r2SCAN with semicore states gives an O atom (bonded to 3 In and 1 Ga at 1.89 to 2.28 Å) in amorphous In-Ga-Zn oxide (In:Ga:Zn = 2:1:2) (defect-free, quenched sample 3) (remark: such values missed their lab check; a learned potential made the glass) a ¹⁷O QCC (C_Q) of 2.11 MHz.

r²SCAN gives an O atom (bonded to 4 Zn; 3.41 Å from the defect) at an O vacancy (charge 0; the missing O was bonded to 4 Zn; nearest metals Zn at 1.5 Å, Zn at 1.8 Å, Zn at 1.9 Å, Zn at 2.8 Å and Zn at 3.3 Å) in In-Ga-Zn oxide (amorphous, 1:1:4 metal atomic ratio) (remark: such values missed their lab check; a learned potential made the glass) a ¹⁷O QCC (C_Q) of -2.74 MHz and an EFG asymmetry parameter η of 0.45.

HSE06 on r2SCAN geometries gives an O atom (bonded to 2 Ga and 1 Zn; 3.84 Å from the defect) at interstitial H (charge -1; as H on metal; nearest metals In at 1.8 Å, Zn at 2.0 Å, In at 2.8 Å, Ga at 2.9 Å and Zn at 3.2 Å) in In-Ga-Zn oxide (amorphous, 1:3:2 metal atomic ratio) (remark: such values missed their lab check; a learned potential made the glass; usually not the lowest form at this charge) a ¹⁷O QCC (C_Q) of -2.85 MHz.

HSE06 on r2SCAN geometries predicts that an O atom (bonded to 1 Ga and 3 Zn at 1.87 to 2.43 Å) in a-InGaZnO₄ obtained at a quenching rate of 270 K ps⁻¹ (defect-free quenched configuration #6) (remark: such values missed their lab check; a learned potential made the glass) has a ¹⁷O QCC (C_Q) of -3.62 MHz.

HSE06 on r2SCAN geometries gives an O atom (bonded to 2 In, 1 Ga and 1 Zn; 3.95 Å from the defect) at interstitial H (charge -1; as a hydroxyl; nearest metals Zn at 2.3 Å, Zn at 2.3 Å, Zn at 2.5 Å, In at 2.7 Å and In at 3.1 Å) in In-Ga-Zn oxide (amorphous, 4:2:3 metal atomic ratio) (remark: such values missed their lab check; a learned potential made the glass; it may ionize in a larger cell; metals trap two of the electrons, and in HSE06 such forms are almost never as stable as charge +1) a ¹⁷O QCC (C_Q) of 3.02 MHz.

r²SCAN gives an O atom (bonded to 1 In, 1 Ga and 1 Zn; 3.07 Å from the defect) at interstitial H (charge -1; as a hydroxyl; nearest metals Ga at 2.7 Å, Zn at 2.7 Å, In at 2.9 Å, In at 2.9 Å and In at 3.1 Å) in amorphous In-Ga-Zn oxide (In:Ga:Zn = 2:2:1) (remark: such values missed their lab check; a learned potential made the glass; metals trap two of the electrons, and in HSE06 such forms are almost never as stable as charge +1) a ¹⁷O QCC (C_Q) of -4.31 MHz and an EFG asymmetry parameter η of 0.78.

r²SCAN gives an O atom (bonded to 1 In and 2 Ga; 3.57 Å from the defect) at interstitial H (charge -1; as a hydroxyl; nearest metals Ga at 2.4 Å, In at 2.5 Å, In at 2.8 Å, Ga at 2.9 Å and Ga at 3.0 Å) in In-Ga-O in the amorphous phase (In:Ga at. ratio 1:2) (remark: such values missed their lab check; a learned potential made the glass; it may ionize in a larger cell; metals trap two of the electrons, and in HSE06 such forms are almost never as stable as charge +1) a ¹⁷O QCC (C_Q) of -5.16 MHz and an EFG asymmetry parameter η of 0.82.

LAK on r2SCAN geometries gives an O atom (bonded to 2 Ga and 2 Zn; 2.65 Å from the defect) at an O vacancy holding two H (charge +2; as one H on metal and a hydroxyl; the missing O was bonded to 1 In and 2 Ga; nearest metals Ga at 2.0 Å, In at 2.0 Å, Ga at 2.5 Å, Zn at 3.5 Å and Ga at 3.5 Å) in In-Ga-Zn oxide (amorphous, 2:3:1 metal atomic ratio) (remark: such values missed their lab check; a learned potential made the glass) a ¹⁷O QCC (C_Q) of -1.87 MHz.

LAK on r2SCAN geometries gives an O atom (bonded to 1 In and 2 Ga; 2.47 Å from the defect) at an O vacancy (charge +2; the missing O was bonded to 1 In and 2 Ga; nearest metals Ga at 1.7 Å, Ga at 1.8 Å, In at 2.1 Å, Ga at 3.0 Å and Ga at 3.2 Å) in In-Ga-O in the amorphous phase (In:Ga at. ratio 1:1) (remark: such values missed their lab check; a learned potential made the glass) a ¹⁷O QCC (C_Q) of 4.82 MHz.

LAK on r2SCAN geometries predicts that an O atom (neighbours Zn at 1.93 Å (which has 4 O), Zn at 2.03 Å (4 O), Zn at 2.11 Å (4 O), In at 2.15 Å (5 O); 2.37 Å from the defect) at an O vacancy holding one H (charge -1; as H on metal; the missing O was bonded to 1 In and 3 Zn; nearest metals Zn at 1.5 Å, Zn at 2.0 Å, Zn at 2.1 Å, In at 2.1 Å and In at 3.5 Å) in In-Zn-O in the amorphous phase (In:Zn at. ratio 1:3) (remark: such values missed their lab check; a learned potential made the glass; it may ionize in a larger cell; metals trap two of the electrons, and in HSE06 such forms are almost never as stable as charge +1; the sign means little, as η is near 1) has a ¹⁷O QCC (C_Q) of 2.72 MHz and an EFG asymmetry parameter η of 0.86.

LAK on r2SCAN geometries gives an O atom (bonded to 2 In and 1 Ga; to 2 In, 1 Ga and 1 Zn without the defect; 2.81 Å from the defect) at an O vacancy holding two H (charge +2; as one H on metal and a hydroxyl; the missing O was bonded to 2 In, 1 Ga and 1 Zn; nearest metals In at 1.6 Å, Ga at 2.4 Å, In at 2.5 Å, Zn at 2.8 Å and In at 3.7 Å) in In-Ga-Zn oxide (amorphous, 4:1:1 metal atomic ratio) (remark: such values missed their lab check; a learned potential made the glass) a ¹⁷O QCC (C_Q) of 4.47 MHz.

LAK on r2SCAN geometries gives an O atom (bonded to 2 In and 2 Zn; 3.73 Å from the defect) at interstitial H (charge +1; as a hydroxyl; nearest metals Zn at 2.4 Å, Zn at 2.4 Å, In at 2.5 Å, Zn at 2.8 Å and In at 2.9 Å) in In-Ga-Zn oxide (amorphous, 5:1:6 metal atomic ratio) (remark: such values missed their lab check; a learned potential made the glass) a ¹⁷O QCC (C_Q) of 2.88 MHz.